Computed values

ScZn2Ga2(100) surface in I4/mmm, t_film = 5.9 Å; HSE06; vacuum work function: 4.4 eV
CaNiSiGe2(100) surface in I4mm, t_film = 8.4 Å; r2SCAN; average nearest-neighbor distance ⟨dNN⟩: 2.461 Å; distance between the top and bottom atomic planes of the slab: 6.653 Å; minimum distance between any two atoms: 2.240 Å
ordered InSe0.75S0.25 in P3m1, Br atom occupying a Se lattice site (Br_Se) (site 3 of 3), Br doping level: 8.33%; HSE06 (remark: doubtful); calculated widest band gap in the vicinity of the Fermi level: 1.040 eV; total spin magnetic moment of the cell: 0.000 μB; largest single-site spin moment (m_max): 0.000 μB
LuSc3H4O4Se4 in Cm; r2SCAN; volume per atom: 15 Å³/atom
WVS2Se2 in P3m1, neutral S on the W site (S_W) (next to 6 Se), 36 atoms/cell; HSE06+D3(BJ); total spin magnetic moment of the cell: 6.254 μB; largest single-site spin moment (m_max): 1.163 μB
RhPtGe(110) surface in F-43m, t_film = 6.1 Å; HSE06; vacuum work function: 5.3 eV
FeCo2(11-20) surface in P-3m1, t_film = 7.9 Å; PBEsol; specific surface energy: 2.6 J m⁻²
Pd2AgZn in Fm-3m, neutral Zn-site vacancy (V_Zn), 32-atom cell, chemical potentials of the pure elements; LDA (remark: doubtful: it includes the strain energy of another functional's geometry); E_f: 2.8 eV
InAl2 in P-3m1, Cd atom occupying an Al lattice site (Cd_Al), 1-in-18 replacement; r2SCAN; energy of substitution: 0.1 eV
AgAu3Hg4Se2S2 in P1; HSE06; calculated band gap: 1.1 eV
YRhAu2 in P4/mmm, neutral Rh on the Au site (Rh_Au), 32 atoms/cell; r2SCAN+SOC (remark: doubtful); density of states within about 0.4 eV of the Fermi energy: 0.275 states/eV per atom
monoclinic fergusonite LuNbO4, Sc atom occupying a Lu lattice site (Sc_Lu), 1-in-4 replacement; r2SCAN; energy of substitution: 0.7 eV
Cu3AsS4 in P-43m, neutral As on the S site (As_S), 32-atom cell, chemical potentials of the pure elements; r2SCAN+SOC (remark: doubtful: it includes the strain energy of another functional's geometry); E_f: 1.1 eV
Cu3GeO4(110) surface in Pmn2_1, t_film = 8.3 Å; LDA (remark: doubtful); vacuum work function: 6.0 eV
Ru2PtAl3 in Cmmm, neutral Ru-site vacancy (V_Ru), 24-atom cell, chemical potentials of the pure elements; vdW-DF2 (remark: doubtful: it includes the strain energy of another functional's geometry); E_f: 1.3 eV
ZnSe in Fm-3m; r2SCAN; ν (Hill average): 0.280; longitudinal wave speed cL in a polycrystal: 4.637 km/s; transverse sound velocity vt of the polycrystalline aggregate: 2.562 km/s; θD from elastic constants: 319.7 K; vs experimental value: ZnSe (F-43m): Poisson's ratio 0.28 (polycrystal, CVD), longitudinal speed of sound 4.27 km/s (298 K), transverse speed of sound 2.46 km/s, Debye temperature 271.7 K (calorimetric, extrapolated to 0 K)